Calculated properties

diamond cubic Si (Fd-3m), In on Si's site next to interstitial Si, charge 0, spin 1/2, about Cs symmetry, nucleus: Si with 5 Si at 2.33 to 2.56 Å, 2.56 Å from the atom with the most spin, mean of 2 alike
functional: DD-PBE0 on HSE06 geometries
remark: probably depends on the cell's size; the isotropic part lacks core polarization
isotropic HFCC of ²⁹Si: -29.5 MHz
anisotropic HF interaction constant b for ²⁹Si (defined by A∥ = a + 2b): -1.19 MHz

beta-silicon nitride (P6<sub>3</sub>/m), C–C defect pair (C<sub>N</sub>–C<sub>N</sub>), charge -1, spin 1/2, on the N site with 3 Si at a mean 1.73 Å and the N site with 3 Si at a mean 1.73 Å, about C3h symmetry, nucleus: Si with 4 N at 1.73 Å, 3.88 Å from the atom with the most spin, mean of 3 alike
functional: HSE
remark: this charge is never the stable one; the isotropic part lacks core polarization
isotropic HFCC of ²⁹Si: 1.05 MHz
anisotropic HF interaction constant b for ²⁹Si (defined by A∥ = a + 2b): 0.17 MHz

alpha-quartz silica (P3<sub>2</sub>21), Cu substitutional on Si (Cu<sub>Si</sub>), charge -1, spin 1, about C2 symmetry, nucleus: Si with 4 O at 1.58 to 1.63 Å, 3.14 Å from the atom with the most spin, mean of 2 alike
functional: PBEsol on HSE06 geometries
remark: the isotropic part lacks core polarization
isotropic HFCC of ²⁹Si: -1.04 MHz
anisotropic HF interaction constant b for ²⁹Si (defined by A∥ = a + 2b): -0.79 MHz

4H-silicon carbide (P6<sub>3</sub>mc), N at an interstitial site (N<sub>i</sub>), 4H polytype, charge 0, spin 1/2, about Cs symmetry, nucleus: Si with 1 N at 1.71 Å and 3 C at 1.84 to 1.91 Å, 2.52 Å from the atom with the most spin, mean of 2 alike
functional: PBEsol on HSE06 geometries
remark: the isotropic part lacks core polarization
isotropic HFCC of ²⁹Si: -78.4 MHz
anisotropic HF interaction constant b for ²⁹Si (defined by A∥ = a + 2b): -4.28 MHz

zinc-blende Si<sub>0.5</sub>Ge<sub>0.5</sub>, interstitial Ge (Ge<sub>i</sub>), an ordered alloy, charge +1, spin 1/2, about Cs symmetry, nucleus: Si with 4 Ge at 2.40 to 2.41 Å, 4.62 Å from the atom with the most spin
functional: PBEsol on HSE06 geometries
remark: this charge is never the stable one; the isotropic part lacks core polarization
isotropic HFCC of ²⁹Si: -67.9 MHz
anisotropic HF interaction constant b for ²⁹Si (defined by A∥ = a + 2b): -2.38 MHz